DFT results

## SrY₂Te₄ [Cmcm]
r²SCAN+rVV10 shifted to the HSE06 gap results
refractive index at long wavelengths: 2.76
electronic permittivity: 7.60
refractive index at 589 nm: 3.11
birefringence at long wavelengths: 0.037
birefringence at 589 nm: 0.065
onset of direct absorption at 1 per μm: 1.78 eV

## high-pressure hexagonal lithium carbonate
r²SCAN shifted to the HSE06 gap results
refractive index at long wavelengths: 1.63
electronic permittivity: 2.64
refractive index at 589 nm: 1.64
birefringence at long wavelengths: 0.169
birefringence at 589 nm: 0.178
Abbe number: 73
lab value: Li2CO3 (monoclinic, C2/c): refractive index = 1.43 (at 589 nm, lower of two listed values)

## SrLaAuTe₂Se [Cmcm]
r²SCAN+rVV10 shifted to the HSE06 gap results
refractive index at long wavelengths: 2.94
electronic permittivity: 8.64
refractive index at 589 nm: 3.48
birefringence at long wavelengths: 0.096
birefringence at 589 nm: 0.139
onset of direct absorption at 1 per μm: 1.74 eV

## BaBeTiO₄ [Cm]
r²SCAN shifted to the HSE06 gap results
refractive index at long wavelengths: 1.81
electronic permittivity: 3.28
refractive index at 589 nm: 1.84
birefringence at long wavelengths: 0.023
birefringence at 589 nm: 0.025
Abbe number: 39

## dicesium lithium hexacyanochromate(III) (Cs₂LiCr(CN)₆) [Fm3̄m]
r²SCAN shifted to the HSE06 gap results
refractive index at long wavelengths: 1.63
electronic permittivity: 2.64
refractive index at 589 nm: 1.65
Abbe number: 41
onset of direct absorption at 1 per μm: 4.83 eV
calculated onset above band gap: 0.28 eV

## Gd₃BiSn₄O₁₄ [R3̄m]
r²SCAN shifted to the HSE06 gap results
refractive index at long wavelengths: 2.04
electronic permittivity: 4.18
refractive index at 589 nm: 2.09
birefringence at long wavelengths: 0.011
birefringence at 589 nm: 0.013
Abbe number: 34

## ordered RbMg₀.₅Cd₀.₅Cl₃ [R3̄m]
r²SCAN+rVV10 shifted to the HSE06 gap results
refractive index at long wavelengths: 1.69
electronic permittivity: 2.87
refractive index at 589 nm: 1.72
birefringence at long wavelengths: 0.008
birefringence at 589 nm: 0.008
Abbe number: 45

## hexaiododisilane (SiI₃) [R3̄]
r²SCAN+rVV10 shifted to the HSE06 gap results
refractive index at long wavelengths: 2.09
electronic permittivity: 4.38
refractive index at 589 nm: 2.18
birefringence at long wavelengths: 0.193
birefringence at 589 nm: 0.215
Abbe number: 17

## CH₃NH₃C₄H₅O₆ [P1]
r²SCAN+rVV10 shifted to the HSE06 gap results
refractive index at long wavelengths: 1.56
electronic permittivity: 2.43
refractive index at 589 nm: 1.57
birefringence at long wavelengths: 0.106
birefringence at 589 nm: 0.111
Abbe number: 66

## LiScTiO4 [Imma]
r²SCAN shifted to the HSE06 gap results
refractive index at long wavelengths: 2.02
electronic permittivity: 4.09
refractive index at 589 nm: 2.08
birefringence at long wavelengths: 0.074
birefringence at 589 nm: 0.087
Abbe number: 26

## Ba₄AgTa₃O₁₂ [Im3̄m]
r²SCAN shifted to the HSE06 gap results
refractive index at long wavelengths: 2.11
electronic permittivity: 4.44
refractive index at 589 nm: 2.17
onset of direct absorption at 1 per μm: 2.77 eV
calculated onset above band gap: 0.45 eV
onset of direct absorption at 10 per μm: 4.56 eV

## AgIBr4 [C2/c]
r²SCAN+rVV10 shifted to the HSE06 gap results
refractive index at long wavelengths: 2.46
electronic permittivity: 6.06
refractive index at 589 nm: 2.84
birefringence at long wavelengths: 0.907
birefringence at 589 nm: 1.323
onset of direct absorption at 1 per μm: 2.47 eV

## C₁₁H₉CeN₂O₇ [P1̄]
r²SCAN+rVV10 shifted to the HSE06 gap results
refractive index at long wavelengths: 1.68
electronic permittivity: 2.82
refractive index at 589 nm: 1.71
birefringence at long wavelengths: 0.284
birefringence at 589 nm: 0.313
Abbe number: 33

## ZrSn₂F₈ [C2/m]
r²SCAN+rVV10 shifted to the HSE06 gap results
refractive index at long wavelengths: 1.82
electronic permittivity: 3.32
refractive index at 589 nm: 1.86
birefringence at long wavelengths: 0.026
birefringence at 589 nm: 0.031
Abbe number: 31

## MgTe2 [Pnnm]
r²SCAN+rVV10 shifted to the HSE06 gap results
refractive index at long wavelengths: 2.91
electronic permittivity: 8.47
refractive index at 589 nm: 3.49
birefringence at long wavelengths: 0.606
birefringence at 589 nm: 1.304
onset of direct absorption at 1 per μm: 1.82 eV

## TlZrPS5 [P-1]
r²SCAN+rVV10 shifted to the HSE06 gap results
refractive index at long wavelengths: 2.45
electronic permittivity: 6.00
refractive index at 589 nm: 2.63
birefringence at long wavelengths: 0.140
birefringence at 589 nm: 0.206
onset of direct absorption at 1 per μm: 2.79 eV